Computed values

P-4m2 AlInP2(100) [zincblende (110)] on P-4m2 AlInAs2(100) [zincblende (110)] by HSE06 (remark: not checked against measurements) => valence-band edge of AlInP2 above that of AlInAs2 -0.57 eV, conduction-band edge of AlInP2 above that of AlInAs2 0.21 eV
PtSi on SiGe(110) by r²SCAN with HSE06 band edges => electron injection barrier 0.81 eV, hole injection barrier 0.22 eV
Cu2GeSe3(010) grown on NbRuSb(110) by r²SCAN+rVV10 => work of separation 1.73 J/m², shortest interatomic distance across the interface 2.54 Å, interfacial dipole shift 0.70 eV
amorphous SiO2/largely crystalline HfO2 with an oxide layer of 75% Te and 25% La by r²SCAN with HSE06's opening (remark: a learned potential made the glass) => calculated energy gap of the slab 3.932 eV